Simulation summary

| Crystal | Symmetry | Functional | Calculated E_g [eV] |
|---|---|---|---|
| lutetium(III) chloride (LuCl3) | #148 | PBE | 5.32 |
| CuAu2TaSe4 | P-42m | DD-r2SCANH with spin-orbit coupling | 1.62 |
| caesium tungstate (Cs2WO4) | #62 | HSEsol | 6.35 |
| Cs2PdSe4 | I-42d | r2SCAN+rVV10 | 0.60 |
| KLiBeF4 | P63 | GW (G0W0 from r2SCAN) | 12.17 |
| BaZn(CO3)2 | R-3c | PBE0 | 6.67 |
| Li2NiF6 | #136 | HSE06 | 4.09 |
| RbZnIn2P3 | #40 | HSE06 | 1.16 |
| LiScSe2 | #131 | DD-r2SCANH with spin-orbit coupling | 1.74 |
| Si2H4O(OH)Cl | #1 | r2SCAN+D4 | 6.08 |
| SO3I2Cl | P-1 | HSE06+D3 | 1.38 |
| Cu2CdCl4 | #82 | r2SCAN+rVV10 | 1.03 |